{"formula": "the reaction CH3C(CH)CH2* + O* → CH3C(CH)CH* + OH* on W(110)", "xc": "harmonic transition-state theory on RPBE//rev-vdW-DF2", "log10 of the forward rate constant in s⁻¹ (200 °C, per site at unit coverages)": -0.3, "log10 of the forward rate constant in s⁻¹ (300 °C, per site at unit coverages)": 2.1, "log10 of the forward rate constant in s⁻¹ (400 °C, per site at unit coverages)": 3.8, "log10 of the backward rate constant in s⁻¹ (300 °C, per site at unit coverages)": 8.3}
{"formula": "gas-phase reaction TaCl5 + HI → TaCl4I + HCl", "xc": "ωB97X-D3(BJ)", "reaction entropy at 298 K and 1 bar [J/(mol K)]": 6.5, "zero-point contribution to the reaction enthalpy [kJ/mol]": 1.9}
{"formula": "reaction Rh(chd)* → Rh* + chd* on Rh(111)", "case": "chd: 1,3-cyclohexadiene", "xc": "RPBE//rev-vdW-DF2", "remark": "this method puts whole depositions too far uphill", "reaction energy (each species adsorbed separately) [eV]": 0.85}
{"formula": "monoclinic HfO2", "sg": "No. 14", "case": "Li_Hf, spin magnetic moments of 1 and 0 μB in charge states 0 and -1, respectively", "xc": "HSE", "remark": "from an extrapolated curve; such barriers missed their lab check, and real ones can be far lower", "Marcus capture barrier (electron capture at charge 0) [eV]": 1.18}
{"formula": "F-exchanged OH,H-co-terminated Si(100)-(2×1) (one OH and one H per dimer, every OH on the same side of the row) with 0.8 OH per nm² converted to F", "case": "reaction OH(surface) + HF(g) → F(surface) + H2O(g), 1.18 nm^2 surface supercell", "xc": "RPBE//r²SCAN+rVV10", "remark": "r2SCAN+rVV10 missed its lab check on metals", "mean reaction energy (from zero up to this coverage) [eV]": -0.39}
{"formula": "dissociation of Mo(N(CH3)2)4* into Mo(CH3NCH2)(N(CH3)2)3* and H* on Mo(110) with 14.3 preadsorbed Si atoms per nm²", "case": "cell cross-section 1.75 nm^2", "xc": "optB88-vdW//rev-vdW-DF2", "remark": "this method puts whole depositions too far uphill; includes a transfer of charge that depends on the cell, and is probably overstated; an adsorbed state may be short-lived; the surface itself rearranges", "reaction energy (each species adsorbed separately) [eV]": -1.45}
{"formula": "breaking of the Ge-O bond in a cluster model of GeO2, GeCl3-OGeH3, on reaction with F⁻ in the aqueous phase", "case": "explicit solvation by 3 further H2O, 1 mol dm⁻³ etchant, by an associative mechanism", "xc": "ωB97M-V/SMD//B3LYP-D4", "remark": "this method missed its lab check; in ωB97M-V/SMD it lies below a neighboring minimum, so is no barrier from that side", "Gibbs energy of the first transition state relative to the separated reactants (Ge-F forms, 25 °C) [kJ/mol]": 41.0}
{"formula": "gaseous Mg(thd)", "case": "name: (2,2,6,6-tetramethyl-3,5-heptanedionato)magnesium", "xc": "B2GP-PLYP-D3(BJ)//ωB97X-D3(BJ)", "remark": "not checked against measurements", "vertical ionization energy [eV]": 6.19, "adiabatic ionization energy [eV]": 5.87, "vertical electron affinity [eV]": 0.39, "adiabatic electron affinity [eV]": 0.55, "anion vertical detachment energy [eV]": 0.75}
{"formula": "pristine ruthenium (0001) substrate", "case": "surface Ru atom (bonded to 9 Ru, and to S of the adsorbate; level with the adsorbate-free surface's top heavy atom; one of 3 alike) beside reacted COS (split into CO (on Ru) and S (on Ru)), adsorbate coverage of 0.99 per nm²", "xc": "r²SCAN on r²SCAN+rVV10 geometries", "remark": "other products may be lower", "Bader charge of Ru (ground state) [e]": 0.07, "Bader charge of Ru (with the core hole, counting its charge) [e]": -0.23}
{"formula": "a-InGaZnO4 model prepared by cooling at 270 K/ps", "case": "metal with a share of the trapped electrons at an O vacancy holding one H (charge -1; with two electrons trapped on metals)", "xc": "r²SCAN", "remark": "such values missed their lab check; a learned potential made the glass; most sites may ionize in a larger cell; some sites include a lasting rearrangement of the glass; most sites are probably less stable than at charge +1", "size of the quadrupole coupling C_Q of ⁷¹Ga (mean over 4 sites where that is Ga) [MHz]": 19.2, "size of the quadrupole coupling C_Q of ⁷¹Ga (lowest of 4 sites where that is Ga) [MHz]": 17.4, "size of the quadrupole coupling C_Q of ⁷¹Ga (highest of 4 sites where that is Ga) [MHz]": 23.0, "scatter (1σ) of the size of the quadrupole coupling C_Q of ⁷¹Ga (over 4 sites where that is Ga) [MHz]": 2.6}
{"formula": "hydroxylated α-cristobalite SiO2(101) with 4.9 single silanols per nm²", "case": "reaction O-MoCl4* + BH3 → O-MoHCl3* + BH2Cl (ligand swap with a co-reactant; following O-H* + MoCl5 → O-MoCl4* + HCl; the grafted Mo is bonded to one O of the surface), periodic surface cell, 1.63 nm²", "xc": "HSE06-D3(BJ)//r²SCAN+rVV10", "remark": "not checked against measurements", "adsorption energy before reaction (negative if bound) [eV]": -1.03, "reaction energy (from the separated reactants to the separated products) [eV]": -0.16, "reaction energy (from the separated reactants to the adsorbed products, before desorption) [eV]": -0.91, "desorption energy of the gaseous product [eV]": 0.76}
{"formula": "polar o-phase of ZrO2 (space group Pca2_1) doped with Nb at 12.5% of cation sites and charge-balanced by vacancies on 3.12% of cation sites", "case": "fully relaxed Zr27Nb4O64 supercell, one special quasi-random structure", "xc": "GGA-PBEsol", "remark": "not checked against measurements", "Hill bulk modulus [GPa]": 168, "Hill shear modulus [GPa]": 91}
{"formula": "pristine (0001) face of the α polymorph of Al2O3", "case": "ordered monolayer of the carboxylic acid C12H24O3 (R-COOH → RCOO* + H*, R = 11-hydroxyundecyl, H* on a surface anion), coverage 5.11 molecules nm⁻², 1 per surface cell", "xc": "BEEF-vdW on rev-vdW-DF2 geometries", "remark": "not checked against measurements", "reaction energy per molecule (from the uncoated surface and the gas, negative if favourable) [eV]": -2.55}
{"formula": "monoclinic Ga2O3", "case": "nearest-neighbor O_i–O_i pair, global-minimum configuration found for each charge state", "xc": "HSE", "remark": "not checked against measurements", "change in formation energy at a hydrostatic volume change of -1.5% (charge -2, Fermi level at the valence band top) [meV]": 252, "change in formation energy at a hydrostatic volume change of +1.5% (charge -2, Fermi level at the valence band top) [meV]": -249, "change in formation energy at -2% biaxial strain in the (001) plane (charge -2, Fermi level at the valence band top) [meV]": 355, "change in formation energy at +2% biaxial strain in the (001) plane (charge -2, Fermi level at the valence band top) [meV]": -497, "change in formation energy at -1% strain under uniaxial stress along [100] (charge -2, Fermi level at the valence band top) [meV]": 2, "change in formation energy at +1% strain under uniaxial stress along [100] (charge -2, Fermi level at the valence band top) [meV]": 5}
{"formula": "amorphous mixed oxide of indium, gallium and zinc in the atomic proportions 1:1:2", "case": "In atom (neighbours O at 2.11, 2.16, 2.20, 2.25, 2.25 and 2.26 Å; nearest metal Zn at 3.03 Å; 4.66 Å from the defect) at an O vacancy (charge +1; the missing O was bonded to 1 In, 1 Ga and 2 Zn; nearest metals Ga at 1.7 Å, Zn at 2.2 Å, In at 2.4 Å, Zn at 2.9 Å and Ga at 3.2 Å)", "xc": "LAK on r²SCAN geometries", "remark": "a learned potential made the glass; this form is never the stable one in HSE06", "net s spin on the atom (in its PAW sphere) [electrons]": 0.001, "net p spin on the atom (in its PAW sphere) [electrons]": 0.002, "net d spin on the atom (in its PAW sphere) [electrons]": 0.001}
{"formula": "wurtzite GaN", "sg": "P63mc", "case": "P on N's site next to a vacancy of N, charge 0, spin 1/2, about Cs symmetry, nucleus: Ga with 4 N at 1.94 to 1.95 Å, 3.2 Å from the atom with the most spin, mean of 2 alike", "xc": "DD-PBE0 on HSE06 geometries", "remark": "the isotropic part lacks core polarization", "isotropic ⁶⁹Ga hyperfine coupling a [MHz]": 45.7, "axial ⁶⁹Ga hyperfine coupling b (A∥ = a + 2b) [MHz]": 2.20}
{"formula": "β-Si3N4", "sg": "P63/m", "case": "interstitial O, charge -2, no free-carrier scattering, 1e20 defects/cm³, averaged over directions", "xc": "r²SCAN + T-matrix and Boltzmann transport", "remark": "this method missed its lab check on dopants that give free carriers; the defect's scattering is probably a little low; this method makes the pure crystal's conductivity far too high", "lattice thermal conductivity at 300 K (with only the defect's force-constant change, as if it had no mass) [W/(m K)]": 128}
{"formula": "the gas-phase dissociative ionization e⁻ + Si(OMe)2 → Si(OMe) + OCH3⁺ (rearranged) + 2 e⁻", "xc": "ωB97M-V//ωB97X-D3(BJ)", "remark": "not checked against measurements", "thermochemical threshold energy at 0 K [eV]": 11.98}
{"formula": "gas-phase ion-pair formation e⁻ + Al(MeCp)Me2 → AlMe2⁺ + MeCp⁻ + e⁻", "xc": "PBE0-D3(BJ)//ωB97X-D3(BJ)", "remark": "not checked against measurements", "thermochemical threshold energy at 0 K [eV]": 7.90}
{"formula": "gas-phase reaction SiH3OCH(CH2N(CH3)2)(CH3) → Hdmap + SiH2", "case": "Hdmap: 1-dimethylamino-2-propanol", "xc": "rev-vdW-DF2//PBE0-D3(BJ)", "remark": "the same calculation in ωB97M-V missed its lab check on main-group barriers; the saddle lies below the separated products", "activation enthalpy at 298 K (one step) [kJ/mol]": 230.3}
{"formula": "acid hydrolysis of the Si–N bond in the silicon nitride cluster model Si(NH2)3-NH2 by H3O⁺ in aqueous solution", "case": "explicit solvation by 3 further H2O, 1 mol dm⁻³ etchant, by an associative mechanism", "xc": "B3LYP-D4/C-PCM", "remark": "this method missed its lab check; ωB97M-V's Si-N barriers are far below those from measured etch rates", "Gibbs energy rise at 25 °C (between the two points that set ωB97M-V's barrier) [kJ/mol]": 26.6}
{"formula": "TiO2(001) (anatase, hydroxylated, terminal OH at 4.7 nm⁻²)", "case": "C atom (bonded to H, O and 2 C) of intact adsorbed iPrOH, adsorbate coverage of 0.78 per nm²", "xc": "r²SCAN ΔSCF on r²SCAN+rVV10 geometries", "remark": "the real surface's full reconstruction is left out", "core-level C 1s binding energy (from the vacuum level of the adsorbate-free surface, calibrated to one measured line) [eV]": 292.11}
{"formula": "gas-phase reaction SiCl2(AsH3) → SiCl2 + AsH3", "xc": "ωB97M-V//PBE0-D3(BJ)", "remark": "not checked against measurements", "bond dissociation enthalpy at 298 K [kJ/mol]": 17.3, "Gibbs energy of reaction at 298 K and 1 bar [kJ/mol]": -21, "Gibbs energy of reaction at 500 K and 1 bar [kJ/mol]": -48, "Gibbs energy of reaction at 700 K and 1 bar [kJ/mol]": -75}
{"formula": "Si-terminated TaSi2(10-12) with an adsorbed O atom", "xc": "rev-vdW-DF2", "remark": "the surface itself rearranges", "shortest bond from adsorbate O to surface Si [Å]": 1.74, "shortest bond from adsorbate O to surface Ta [Å]": 2.10}
{"formula": "the reaction COOH* → CO2* + H* on Ir(111)", "xc": "harmonic transition-state theory on rev-vdW-DF2", "remark": "this method missed its lab check on barriers", "log10 of the forward rate constant in s⁻¹ (200 °C)": 4.2, "log10 of the forward rate constant in s⁻¹ (300 °C)": 5.7, "log10 of the forward rate constant in s⁻¹ (400 °C)": 6.8, "log10 of the backward rate constant in s⁻¹ (300 °C, per site at unit coverages)": 4.4}
{"formula": "gas-phase reaction Co(CH2CHCH2)(CO)3 + CH3OH → Co(CH3O)(CO)3 + CH3CHCH2", "xc": "PBE0-D3(BJ)//ωB97X-D3(BJ)", "remark": "the same calculation in ωB97M-V missed its lab check on activation energies", "activation enthalpy at 298 K (from separated reactants, triplet path) [kJ/mol]": 99.7}
{"formula": "PtCu3", "sg": "Pm-3m", "case": "r2SCAN structure", "xc": "PBEsol + Boltzmann transport with a constant mean free path", "remark": "the same calculation in r2SCAN missed its lab check; the mean Hall coefficient's sign depends on the scattering that is assumed", "ordinary weak-field Hall coefficient at 295 K (negative if electron-like) [×10⁻¹⁰ m³/C]": 0.589}
{"formula": "amorphous mixed oxide of indium, gallium and zinc in the atomic proportions 3:1:2", "case": "O atom (bonded to 3 In and 1 Zn; 2.48 Å from the defect) at an O vacancy holding two H (charge 0; as two H on metals; the missing O was bonded to 2 In and 1 Ga; nearest metals Ga at 1.8 Å, In at 2.1 Å, In at 2.4 Å, Ga at 3.4 Å and Zn at 3.5 Å)", "xc": "LAK on r²SCAN geometries", "remark": "such values missed their lab check; a learned potential made the glass", "quadrupole coupling C_Q of ¹⁷O [MHz]": 3.66}
{"formula": "gas-phase ion-pair formation e⁻ + MoCpMe2 → MoCpMe⁺ + CH3⁻ + e⁻", "xc": "ωB97M-V//ωB97X-D3(BJ)", "remark": "not checked against measurements; a ground state's spin is unsure", "thermochemical threshold energy at 0 K [eV]": 8.47}
{"formula": "MgO", "sg": "Fm-3m", "case": "B on Mg's site, in its lowest form at each charge", "xc": "HSE", "remark": "not checked against measurements", "lowest principal value of the elastic dipole (positive if it expands the crystal) (charge -1, Fermi level at the valence band top) [eV]": 5.1, "middle principal value of the elastic dipole (positive if it expands the crystal) (charge -1, Fermi level at the valence band top) [eV]": 14.4, "highest principal value of the elastic dipole (positive if it expands the crystal) (charge -1, Fermi level at the valence band top) [eV]": 14.4}